Simulation summary

Crystal; Symmetry; System; Method; Bulk modulus [GPa]
Co₅NiCu; I4mm; -; PET-OMat-S (machine-learned potential); 172
Bi₂CF₂; P3̄m1; -; r²SCAN; 79
HfV₅Cr₂; I4/mmm; -; SevenNet-l3i5 (machine-learned potential); 177
PdNi₂Al; P4/mmm; -; PBEsol; 196
In₃Ag₂Co₂Sb₃; P3m1; fixed In₃Cu₂Co₂Sb₃ cell; r²SCAN; 126
CdMg2ZnS4; P3m1; -; PBEsol; 63
InAlPSb; P4̄m2; fixed GaAlPSb cell; r²SCAN; 96
K₂YBiS₄; P2/m; -; PET-OMAD-S (machine-learned potential); 42